[DFT-LDA] RuCo₃Si₈ (space group R-3m): average DOS within approximately ±0.4 eV of the Fermi level = 0.347 states/eV per atom
[DFT (PBE)] Li₃Cr₂Zn₃ (space group P4mm): net spin moment = 0.95 μ_B/atom